Computed values

Calculations on a diamond cubic Si(0 0 1) slab (Fd-3m, #227) (6.8 Å film, hydrogen-capped) with PBE yield a distance between the slab's top and bottom atomic planes, not counting H of 5.415 Å and a minimum interatomic distance excluding H atoms of 2.355 Å. With PBE, we obtain for a 4H-Ge(0001) slab (6.7 Å film, hydrogen-capped) a distance between the slab's top and bottom atomic planes, not counting H of 4.039 Å and a minimum interatomic distance excluding H atoms of 2.470 Å. Calculations on a tetragonal ordered Sn0.25Si0.25Ge0.5(1 1 0) slab (I-42d, #122) (4.1 Å film, hydrogen-capped) with PBEsol yield a distance between the slab's top and bottom atomic planes, not counting H of 2.163 Å and a minimum interatomic distance excluding H atoms of 2.386 Å. Calculations on a rhombohedral ordered Sn0.5Ge0.5(0001) slab (R-3m, #166) (7.2 Å film, hydrogen-capped) with PBE yield a distance between the slab's top and bottom atomic planes, not counting H of 4.170 Å and a minimum interatomic distance excluding H atoms of 2.479 Å. With PBEsol, we obtain for the (100) surface of SnSi2Ge3 (I-4m2) (8.1 Å film, hydrogen-capped) a distance between the slab's top and bottom atomic planes, not counting H of 6.213 Å and a minimum interatomic distance excluding H atoms of 2.388 Å. Calculations on an α-Sn(0 0 1) slab (Fd-3m, #227) (9.8 Å film, hydrogen-capped) with PBEsol yield a distance between the slab's top and bottom atomic planes, not counting H of 8.041 Å and a minimum interatomic distance excluding H atoms of 2.806 Å. With PBEsol, we obtain for the (11-20) surface of Ge5Sn (P3m1) (4.1 Å film, hydrogen-capped) a distance between the slab's top and bottom atomic planes, not counting H of 2.177 Å and a minimum interatomic distance excluding H atoms of 2.431 Å. Calculations on the (010) surface of SnSi3 (Fmm2) (19.2 Å film, hydrogen-capped) with PBEsol yield a distance between the slab's top and bottom atomic planes, not counting H of 17.91 Å and a minimum interatomic distance excluding H atoms of 2.358 Å. With PBE, we obtain for the (1 1 1) face of diamond (C) (6.2 Å film, hydrogen-capped) a distance between the slab's top and bottom atomic planes, not counting H of 4.596 Å and a minimum interatomic distance excluding H atoms of 1.537 Å. With PBEsol, we obtain for a monoclinic ordered Si0.5Ge0.5(0 1 0) slab (Cm, #8) (3.9 Å film, hydrogen-capped) a distance between the slab's top and bottom atomic planes, not counting H of 1.942 Å and a minimum interatomic distance excluding H atoms of 2.340 Å. Calculations on an orthorhombic ordered Si0.5Sn0.5(0 0 1) slab (Pmma, #51) (6.1 Å film, hydrogen-capped) with r2SCAN yield a distance between the slab's top and bottom atomic planes, not counting H of 4.222 Å and a minimum interatomic distance excluding H atoms of 2.444 Å. With r2SCAN, we obtain for a wurtzite SiC(10-10) slab (13.4 Å film, hydrogen-capped) a distance between the slab's top and bottom atomic planes, not counting H of 11.49 Å and a minimum interatomic distance excluding H atoms of 1.869 Å. With PBEsol, we obtain for an orthorhombic GeSi2(0 1 0) slab (Imma, #74) (5.8 Å film, hydrogen-capped) a distance between the slab's top and bottom atomic planes, not counting H of 3.909 Å and a minimum interatomic distance excluding H atoms of 2.350 Å. With PBEsol, we obtain for a trigonal Sn2SiGe3(11-20) slab (P3m1, #156) (8.4 Å film, hydrogen-capped) a distance between the slab's top and bottom atomic planes, not counting H of 6.460 Å and a minimum interatomic distance excluding H atoms of 2.387 Å. Calculations on a trigonal SnGeSi(11-20) slab (P3m1, #156) (6.2 Å film, hydrogen-capped) with PBEsol yield a distance between the slab's top and bottom atomic planes, not counting H of 4.283 Å and a minimum interatomic distance excluding H atoms of 2.391 Å. Calculations on the (10-10) surface of Ge3Si (P63mc) (3.4 Å film, hydrogen-capped) with PBEsol yield a distance between the slab's top and bottom atomic planes, not counting H of 2.250 Å and a minimum interatomic distance excluding H atoms of 2.380 Å. With r2SCAN, we obtain for a rhombohedral ordered Ge0.25Si0.75(11-20) slab (R3m, #160) (11.6 Å film, hydrogen-capped) a distance between the slab's top and bottom atomic planes, not counting H of 9.739 Å and a minimum interatomic distance excluding H atoms of 2.342 Å. Calculations on a tetragonal Si5C(1 0 0) slab (I-4m2, #119) (3.6 Å film, hydrogen-capped) with PBEsol yield a distance between the slab's top and bottom atomic planes, not counting H of 2.797 Å and a minimum interatomic distance excluding H atoms of 1.899 Å. Calculations on the (11-20) surface of SnGe3 (R3m) (6.4 Å film, hydrogen-capped) with PBE yield a distance between the slab's top and bottom atomic planes, not counting H of 4.319 Å and a minimum interatomic distance excluding H atoms of 2.476 Å.